Computed values

Task: estimate the r²SCAN result for N trapped at a vacancy of O in RuO2 (P42/mnm) (remark: not checked against measurements; run without spin, though r2SCAN would give the crystal moments).
Answer: common logarithm of the vacancy content per matrix atom that puts half of the N in N–vacancy complexes at 100 °C -73.1, common logarithm of the vacancy content per matrix atom that puts half of the N in N–vacancy complexes at 400 °C -40.3 and common logarithm of the vacancy content per matrix atom that puts half of the N in N–vacancy complexes at 800 °C -25.2

Q: What does r²SCAN+rVV10 give for a C atom (bonded to 2 H and 2 C; C-C 1.52 Å) of intact adsorbed BuPO3H2 on F-terminated amorphous SiO₂ (4.1 F nm⁻²) (coverage 0.69 per nm²) (remark: one small patch, and a learned potential made the glass; the surface is metastable, as it has a lower form)?
A: The shortest C–H bond is 1.09 Å, the maximum bond distance r_max(C–H) is 1.10 Å and the perpendicular height above the outermost heavy atom of the adsorbate-free substrate is 1.0 Å.

Q: What does r²SCAN give for RuSi (Pm-3m) (in shear on (001) along [100], other stresses relaxed)?
A: The linear-elastic shear modulus is 75 GPa.

Task: estimate the HSE06-D3(BJ)//r²SCAN+rVV10 result for the ligand transfer O* + MoF6 → O-MoF5* + F*, which hands F to a top Mg atom (originally bonded to 5 O) on bare MgO(100) (1.41 nm² cell) (remark: not checked against measurements).
Answer: reactant adsorption energy before reaction (negative means binding) -2.36 eV

Task: estimate the rev-vdW-DF2 result for Al(N(CH₃)₂)3I* ⟶ Al(N(CH₃)₂)3* + I* over Al/Cu-terminated η2-CuAl(001) (cell axes b < c < a) (remark: this method puts whole depositions too far uphill).
Answer: reaction energy at infinite separation of the adsorbed species -0.04 eV

Task: estimate the transition-state theory on RPBE with PBEsol's prefactor result for an isolated Ru adatom at the B-type step of Ru(0001), triangular microfacet, with every third step-edge site occupied by Ni (remark: the same calculation in r2SCAN+rVV10 missed its lab check on barriers; functionals disagree on its spin; the added element's arrangement is assumed).
Answer: k_terrace per path for hopping (T = 25 °C) 15 s⁻¹, k_terrace per path for hopping (T = 100 °C) 2800 s⁻¹, k_terrace per path for hopping (T = 250 °C) 1.1e+06 s⁻¹ and k_terrace per path for hopping (T = 400 °C) 3.2e+07 s⁻¹

Q: What does HSE give for an interstitial K atom (Kᵢ) in cubic Sc₂O₃ (Ia-3) (remark: the carriers may be the host's own; a lower state may be missing; a further charge may be stable; this method missed its lab check)?
A: The highest stable charge q is 1 e and the lower end of the stable charge-state range is 0.00 e.

Task: estimate the HSE06-D3(BJ)//r²SCAN+rVV10 result for the reaction In(N2H4)2* + 3 F* → In vacancy + InF3(N2H4)2(g) at a top In atom (originally bonded to 3 O and 3 F) on surface-fluorinated bixbyite In₂O₃(111) (F coverage: 3.4 atoms/nm²) (1.78 nm² cell) (remark: not checked against measurements; a state may be metastable).
Answer: etch product desorption energy 4.02 eV

Q: What does GGA-PBEsol give for the polar orthorhombic Pca21 phase of ZrO₂ codoped with nitrogen on 1.56% and hydrogen on 1.56% of the anion sites (stress-free, Zr32O62NH cell, uniform polarization reversal with the polar and spacer layers swapping roles) (remark: the same calculation in r2SCAN+rVV10 missed its lab check; real films switch at far lower fields)?
A: The forward-switching intrinsic Ec, from the steepest gradient of the energy–polarization path is 10.6 MV/cm and the intrinsic Ec from the steepest slope of the path (backward) is 8.1 MV/cm.

Q: What does HSE give for an interstitial Ru atom (Ruᵢ) in cubic La₂O₃ (Ia-3) (remark: a lower state may be missing; this method missed its lab check on levels)?
A: The emission bandwidth at 300 K for electron capture by a center of charge +3 is 0.60 eV.

Task: estimate the r²SCAN result for a N–C defect pair (Nᵢ–C_Si) in Si (net spin 1 μB at charge 0 and 0 μB at charge -1).
Answer: mass-weighted displacement ΔQ between charge states 0 and -1 1.16 amu^½ Å and maximum displacement of any atom between the q = 0 and q = -1 geometries 0.16 Å

Q: What does r²SCAN ΔSCF on HSE06 geometries give for a Ga atom (bonded to 4 O at 1.83 to 1.90 Å; 3.0 Å from the defect's centre; 3.5 Å into the amorphous InGaZn4O7 from the interface) at an O vacancy (charge +2; 1.0 Å into the amorphous InGaZn4O7 from the interface) in a stack of a-Al₂O₃/a-InGaZn₄O₇ stack (remark: atoms' shifts narrowly missed their lab check; one small model of the interface; includes a wider rearrangement of the stack)?
A: The Ga 2p core-electron binding energy shift (ΔCEBE), zeroed at the interior average of the amorphous InGaZn₄O₇ film without the defect is 0.29 eV.

Task: estimate the HSE06 (partly with r²SCAN force constants) + T-matrix and Boltzmann transport result for an interstitial Pt atom (Ptᵢ) in zinc-blende Ge₀.₅Si₀.₅ (ordered model, neutral) (remark: the same calculation in r2SCAN missed its lab check; may not be converged in the phonon mesh; rough, as it's largely extrapolated to long waves; from a small supercell, whose images affect the defect strongly; the real, disordered material conducts heat much less well; rough, as an atom is too loosely held to be harmonic).
Answer: lattice thermal conductivity (LTC) with 1 × 10^21 defects/cm^3 at T = 300 K 9.30 W/m·K

Q: What does LAK on r²SCAN geometries give for an O atom (bonded to 3 In and 1 Ga; 3.97 Å from the defect) at interstitial H (charge -1; as a hydroxyl; nearest metals In at 2.6 Å, Zn at 2.6 Å, In at 2.7 Å, Ga at 2.8 Å and Ga at 3.0 Å) in amorphous InGaZnO_x (In/Ga/Zn molar ratio 3/2/1) (remark: such values missed their lab check; a learned potential made the glass; it may ionize in a larger cell; metals trap two of the electrons, and in HSE06 such forms are almost never as stable as charge +1)?
A: The ¹⁷O NMR quadrupolar coupling parameter C_Q is 1.58 MHz.

Task: estimate the B3LYP-D4/C-PCM result for the sixth transition state in the aqueous cleavage of the Si-N bond of Si(NH2)2(OH)-NHSiH3 (a cluster model of silicon nitride) by acid hydrolysis with H3O⁺ (6 further explicit waters, etchant at 1 mol/L, associative path; at this point: Si-N breaks).
Answer: length of the Si–N bond to the leaving group 2.417 Å and imaginary-mode frequency νi (magnitude) 182 cm-1

Task: estimate the DD-r²SCAN result for a H–O defect pair (Hᵢ–O_N) in GaN (net spin 1 μB at charge +1 and 0 μB at charge 0, in a metastable form at charge 0) (remark: one charge is never the lowest (negative U); the pair isn't bound at some charges; such values missed their lab check).
Answer: vertical absorption energy for exciting an electron from the defect at charge 0 to the conduction band 1.44 eV and vertical PL energy, valence band hole captured by the defect at q = 0 2.25 eV

Task: estimate the r²SCAN ΔSCF result for a Ga atom (neighbours O at 1.83, 1.91 and 2.02 Å; H at 1.55 Å; nearest metal Ga at 2.92 Å; 1.55 Å from the defect) at an O vacancy holding two H (charge 0; as two H on metals; the missing O was bonded to 3 Ga; nearest metals Ga at 1.9 Å, Ga at 2.3 Å, Ga at 2.7 Å, Ga at 3.0 Å and Ga at 3.3 Å) in amorphous In-Ga oxide (In:Ga = 1:2) (remark: not checked against measurements; a learned potential made the glass; includes a lasting rearrangement of the glass).
Answer: Ga 2p BE shift vs. mean Ga BE of the defect-free film -0.24 eV

Q: What does HSE06 ΔSCF on r²SCAN geometries give for a Zn atom (neighbours O at 1.92, 1.97, 2.00 and 2.20 Å; nearest metal Ga at 2.89 Å; 2.12 Å from the defect) at an O vacancy (charge +2; the missing O was bonded to 2 Ga and 1 Zn; nearest metals Ga at 1.9 Å, Zn at 2.1 Å, Ga at 2.6 Å, Ga at 3.2 Å and Zn at 3.3 Å) in amorphous InGaZnO_x (In/Ga/Zn molar ratio 1/3/2) (remark: not checked against measurements; a learned potential made the glass; without the cell's charged background, about 0.2 eV higher per unit of positive charge)?
A: The Zn 2p BE shift vs. mean Zn BE of the defect-free film is 0.77 eV.

Task: estimate the ωB97M-V//ωB97X-D3(BJ) result for the gas-phase dissociative ionization e⁻ + La(SiMe3)Cl2 → LaCl2⁺ + SiMe3 + 2 e⁻ (remark: not checked against measurements).
Answer: 0 K thermochemical limit for the reaction 8.32 eV

Q: What does r²SCAN+rVV10 give for the reaction O-Ti(NMe2)3* + H2O → O-Ti(NMe2)2(OH)* + HNMe2 (co-reactant's ligand exchange; following O-H* + Ti(NMe2)4 → O-Ti(NMe2)3* + HNMe2; the grafted Ti is bonded to two O of the surface) on hydroxylated monoclinic ZrO₂(-111), with 4.5 bridging OH per nm² (1.33 nm² cell) (remark: charges from the smooth valence density)?
A: The Bader atomic charge on the reacting Ti centre at the saddle point is 2.17 e, the Bader atomic charge on the reacting N centre at the saddle point is -1.26 e, the Bader atomic charge on the reacting O centre at the saddle point is -1.28 e and the Bader atomic charge on the reacting H centre at the saddle point is 0.56 e.

Task: estimate the PBEsol on HSE06 geometries result for a N–Ga defect pair (NAs–GaAs) in GaAs (charge +1, spin 1/2, about C1 symmetry, nucleus: As with 4 Ga at 2.44 to 2.46 Å, 4.06 Å from the atom with the most spin) (remark: the isotropic part lacks core polarization; in a test radical the isotropic part was over 25% off the all-electron value).
Answer: A_iso(⁷⁵As) 20.2 MHz and b(⁷⁵As) (anisotropic hf term, A∥ = a + 2b) 12.2 MHz

Task: estimate the harmonic transition-state theory on r²SCAN+rVV10//rev-vdW-DF2 result for Si₃H₈* → SiH₃SiHSiH₃* + H* on Ni/Si-terminated NiSi(111) with 8.6 preadsorbed CO per nm² (1.16 nm² cell) (remark: the same calculation in rev-vdW-DF2 missed its lab check on clean surfaces' barriers; the barrier may be too high, as the path starts above the reactants' lowest state; the surface itself rearranges; the layer rearranges into a higher form than its reference, and a lower one may exist).
Answer: log10 of the reactive sticking coefficient at 300 °C, neglecting site blocking by the layer -17.5

Task: estimate the HSE result for an interstitial Ru atom (Ruᵢ) in BiSbTe₃ (P2/m) (an ordered alloy) (remark: a lower state may be missing; this method missed its lab check).
Answer: highest stable charge q 2 e

Q: What does r²SCAN+rVV10 give for the reaction Ta(NMe2)5 → Ta(NMe2)4* + NMe2* (dissociative adsorption) on pristine anatase TiO₂(101) (1.16 nm² cell) (remark: this method missed its lab check on barriers; a lower path may exist; crowded by its periodic images)?
A: The forward reaction barrier from the adsorbed state is 0.67 eV, the transition state energy with respect to the isolated reactants is -0.85 eV, the barrier for the reverse reaction is 0.73 eV and the overall reaction barrier, maximum energy rise from any state to a subsequent state is 0.67 eV.

Task: estimate the harmonic transition-state theory on RPBE//rev-vdW-DF2 result for dissociation of adsorbed Si₃H₈ into adsorbed SiH₃SiH₂ and SiH₃ on the Si-terminated (112) surface of tetragonal WSi₂ carrying 6.4 Br atoms per nm² (1.24 nm² cell) (remark: the surface itself rearranges; the layer has a lower arrangement that the search missed; the layer rearranges into a higher form than its reference, and a lower one may exist; DFT didn't follow the whole path; the reactant is unbound in this method, so this means little).
Answer: log₁₀ of the forward rate constant kf (s⁻¹) at 200 °C -21.0, log₁₀ of the forward rate constant kf (s⁻¹) at 300 °C -15.5 and log₁₀ of the forward rate constant kf (s⁻¹) at 400 °C -11.6

Task: estimate the PBEsol on HSE06 geometries result for Pd on Si's site in 4H-SiC (P63mc) (4H polytype, charge -2, spin 1, on the hexagonal site of Si, about C3v symmetry, nucleus: Si with 4 C at 1.81 to 1.91 Å, 3.1 Å from the atom with the most spin, mean of 3 alike) (remark: the ground state is unsure; the isotropic part lacks core polarization).
Answer: ²⁹Si isotropic hf coupling (Axx + Ayy + Azz)/3 4.59 MHz and axial component b of the ²⁹Si hyperfine tensor (A∥ = a + 2b) -0.30 MHz

Q: What does LAK with a full core hole on r²SCAN geometries give for an O atom (neighbours Zn at 1.87 Å (which has 3 O), Ga at 1.94 Å (5 O), In at 2.18 Å (6 O), Ga at 2.20 Å (5 O); 2.79 Å from the defect) at an O vacancy (charge +2; the missing O was bonded to 1 Ga and 2 Zn; nearest metals Zn at 2.2 Å, Zn at 2.4 Å, Ga at 2.5 Å, Ga at 2.7 Å and Ga at 2.7 Å) in amorphous InGaZnO₄ cooled from the melt at 270 K/ps (1 eV broadening, energy scale calibrated to ZnO's measured peak) (remark: such values missed their lab check; a learned potential made the glass; includes a lasting rearrangement of the glass)?
A: The leading-edge position of the O K-edge XAS at σ_abs = 0.25 Mb is 532.15 eV, the normalized first moment of the O K-edge XAS spectrum over 528–548 eV is 538.39 eV, the oxygen K-edge absorption peak energy (1st of 2 peaks) is 534.9 eV and the energy position of oxygen K-edge XANES peak 2 of 2 is 542.0 eV.

Q: What does r²SCAN give for magnesium-substituted zincblende AlN with a cation-site dopant fraction of 18.8% balanced by vacancies at 6.25% of the nitrogen positions (stress-free, one quasi-random Al39Mg9N45 cell) (remark: not checked against measurements)?
A: The relative energy (wurtzite phase = 0) is 105.8 meV per formula unit.

Task: estimate the HSE result for a Ta–Mg defect pair (TaHf–MgHf) in ferroelectric orthorhombic HfO₂ (charge -2, spin 1/2, about C1 symmetry, nucleus: Hf with 7 O at 1.98 to 2.27 Å, 3.88 Å from the atom with the most spin) (remark: the electron may be partly the host's own).
Answer: Voronoi atomic spin population ρ 0.005 electrons and d-orbital spin population in the atom's PAW sphere 0.005 electrons

Task: estimate the HSE result for Pd incorporated on the Al sublattice (PdAl) in ordered In₀.₂₅Al₀.₇₅As (P-43m) (an ordered alloy).
Answer: minimum Pd–As interatomic distance in charge state +1 2.45 Å, Pd displacement from the ideal lattice site, charge state +1 0.08 Å, minimum Pd–As interatomic distance in charge state 0 2.44 Å, Pd displacement from the ideal lattice site, charge state 0 0.16 Å, minimum Pd–As interatomic distance in charge state -1 2.48 Å and Pd displacement from the ideal lattice site, charge state -1 0.05 Å

Task: estimate the RPBE on r²SCAN+rVV10 geometries result for an orthorhombic (Pca2_1) Hf₀.₅Zr₀.₅O₂(001) ferroelectric capacitor with Mo(110) electrodes at zero bias (8 cation planes thick, ordered alloy, bcc Mo strained to fit the film, abrupt single-domain model, polarization counted from cubic fluorite, with 1/6 O added for each outermost cation at its top interface, at the top electrode) (remark: the same calculation in r2SCAN+rVV10 missed its lab check; includes any change in the interface's bonding).
Answer: change in the interfacial barrier EC − EF on ferroelectric switching (P away from minus toward the electrode) -0.23 eV

Task: estimate the HSE06 ΔSCF on r²SCAN geometries result for an In atom (with a share of the trapped electrons; neighbours O at 2.11, 2.12 and 2.12 Å; nearest metal In at 2.80 Å; 1.77 Å from the defect) at an O vacancy with one H 3.6 Å away (charge -1; as H on metal; the missing O was bonded to 2 In and 2 Zn; the metals nearest to the vacant site are In at 1.8 Å, In at 2.1 Å, Zn at 2.3 Å, Zn at 2.4 Å and In at 3.5 Å) in amorphous InGaZnO_x (In/Ga/Zn molar ratio 1/1/4) (remark: not checked against measurements; a learned potential made the glass; it may ionize in a larger cell; metals trap two of the electrons, and in HSE06 such forms are almost never as stable as charge +1; without the cell's charged background, about 0.2 eV higher per unit of positive charge).
Answer: In 3d BE shift vs. mean In BE of the defect-free film -0.89 eV